Calculated properties

La$_{5}$NO$_{2}$SeS$_{3}$ (space group Cm) / HSE06 (remark: doubtful: it includes the strain energy of another functional's geometry) / ΔH$_{mix}$ relative to La$_{5}$NO$_{2}$S$_{4}$ (C2/m) and La$_{5}$NO$_{2}$Se$_{4}$ (C2/m): 6.472 meV per atom